HfZr2B6 [P-31m, trigonal]
functional: DFT (PBEsol)
electronic DOS in a window of about ±0.4 eV centered on the Fermi energy: 0.097 states/eV per atom

Ba4MgZn3Ge4 [Imm2, orthorhombic]
functional: rev-vdW-DF2
remark: doubtful: it includes the strain energy of another functional's geometry
mixing enthalpy with respect to P63/mmc BaZnGe and P63/mmc BaMgGe: 11.13 meV/atom

Zr5Sn3S [P6_3/mcm, hexagonal], neutral zirconium-on-tin antisite, 36 atoms per supercell, pure elements as reference
functional: HSE06 hybrid DFT
remark: doubtful: it includes the strain energy of another functional's geometry
energy of formation: 2.59 eV

ScTiIr [Pnma, orthorhombic]
functional: DFT (PBEsol)
average volume per atom: 17.7 Å3/atom

MgHfAs2 [R-3m], (11-20) surface, 7.6 Å film
functional: DFT-LDA
E_vac − E_CBM: 4.47 eV

HgZn3S4 [P3m1, trigonal], (11-20) slab, 3.9 Å thick film
functional: r2SCAN+rVV10
remark: doubtful: it includes the strain energy of another functional's geometry
γ_surf: 0.43 J m⁻²

Mn6GaGe [P-6m2, hexagonal], manganese-site chromium (site 2 of 2), 1 in every 18 substituted
functional: DFT (PBEsol)
remark: doubtful
substitutional energy: -0.02 eV

Sc4Pd2NiZn [R-3m, rhombohedral]
functional: MS-B86bl
electronic DOS in a window of about ±0.4 eV centered on the Fermi energy: 0.670 states/eV per atom

Zr2AuGe2 [P4/mbm, tetragonal], zirconium-site scandium, 1 in every 12 substituted
functional: HSE06 hybrid DFT
substitutional energy: -0.42 eV

RhPtNiAl3 [P4mm, tetragonal]
functional: r2SCAN+rVV10
electronic DOS in a window of about ±0.4 eV centered on the Fermi energy: 0.366 states/eV per atom

RuAl2 [I4/mmm, tetragonal], ruthenium-site tantalum, 1 in every 9 substituted
functional: r2SCAN meta-GGA
remark: doubtful: the moment doesn't fit the electron count, so bands are partly filled on this k-mesh
net spin magnetic moment per cell: 2.704 μB
max. atomic spin moment ms: 0.994 μB

Ca4Ru4BC3 [I4mm, tetragonal]
functional: PET-MAD-S 1.6 (machine-learned potential)
average volume per atom: 19.3 Å3/atom

InSb [P3m1, trigonal], indium-site selenium, 1 in every 18 substituted
functional: PET-OMat-S+D3(BJ) (machine-learned potential)
substitutional energy: 1.36 eV

Co2ZrSi2 [I4/mmm], W substituting for Zr, 1 in 5
functional: DFT (PBEsol)
substitutional energy: 3.24 eV

CsAcTe2 [R-3m, rhombohedral]
functional: r2SCAN+D4+SOC
remark: doubtful: it includes the strain energy of another functional's geometry
ΔEf: -1.77 eV atom⁻¹

Ag2Ga2S3O [C2]
functional: optPBE-vdW
effective mass of electrons: 0.15 m_e

FeCo3Ni2 [P3m1, trigonal], (11-20) slab, 7.4 Å thick film
functional: HISS
electronic DOS in a window of about ±0.2 eV centered on the Fermi energy: 0.147 states/eV per atom
spin polarization near the Fermi level: 81.23 %
max. atomic spin moment ms: 3.430 μB

MnGeTe3 [R-3, rhombohedral], 2D form, 1-layer slab
functional: rVV10
electronic DOS in a window of about ±0.2 eV centered on the Fermi energy: 0.625 states/eV per atom
spin polarization near the Fermi level: 64.42 %
max. atomic spin moment ms: 3.487 μB

PbCd3S4 [Cm, monoclinic]
functional: r2SCAN meta-GGA
a-axis length: 14.89 Å
lattice constant b: 4.267 Å
length of lattice vector c: 6.893 Å
theoretical density: 5.358 g cm⁻³
mean nearest-neighbour (NN) spacing: 2.563 Å
cell angle beta (conventional cell): 107.8 °

K5AuBi2 [R-3m, rhombohedral]
functional: r2SCAN meta-GGA
a-axis length: 6.029 Å
length of lattice vector c: 29.40 Å

Ba3V2O8 [R-3m], As substituting for O (5-fold site), 1 in 16
functional: TASK
net spin magnetic moment per cell: 1 μB
max. atomic spin moment ms: 0.416 μB

LaRu2B2, slab cut parallel to the (010) plane, about 9 Å thick, with yttrium in place of the outermost lanthanum
functional: HISS
WF: 4.13 eV

Co2AuTe4 [I4_1/amd, tetragonal], neutral oxygen in an interstitial position, 28-site supercell
functional: r2SCAN meta-GGA
max. displacement of host atoms: 0.610 Å

NbZnGa [P4/nmm, tetragonal], (100) slab, 9.2 Å thick film
functional: HSE06 hybrid DFT
remark: doubtful: it includes the strain energy of another functional's geometry
γ_surf: 2.07 J m⁻²

Rb4SSe [R-3m, rhombohedral]
functional: DFT (PBEsol)
remark: without LO-TO splitting
maximum zone-center phonon frequency (no LO-TO splitting): 161 cm^-1

PdCo2NiGe2 [P3m1], (11-20) surface, 8.0 Å film
functional: HSE06 hybrid DFT
electronic DOS in a window of about ±0.2 eV centered on the Fermi energy: 0.286 states/eV per atom
spin polarization near the Fermi level: -4.03 %
max. atomic spin moment ms: 1.933 μB

TiNi5Si [P4/mmm], Ag substituting for Ni (12-fold site), 1 in 20
functional: r2SCAN+rVV10
electronic DOS in a window of about ±0.4 eV centered on the Fermi energy: 0.512 states/eV per atom

TiTa2Mo [Immm, orthorhombic]
functional: DFT (PBEsol)
lowest optical-branch frequency at the BZ center (negative for an imaginary mode): 134.5 cm^-1

Ag4Zn5Al [P4/mmm, tetragonal], (101) slab, 11.0 Å thick film
functional: DFT (PBEsol)
WF: 4.33 eV

CaMg4Ag2 [P4_2/mnm, tetragonal], (001) slab, 4.5 Å thick film
functional: DFT (PBEsol)
remark: doubtful
WF: 3.61 eV

NbGe [P213]
functional: HISS
computed bandgap energy: 0.00 eV

Ti6Ga2P [P-62m], Mn substituting for Ti (12-fold site), 1 in 18
functional: DFT (PBEsol)
substitutional energy: 0.42 eV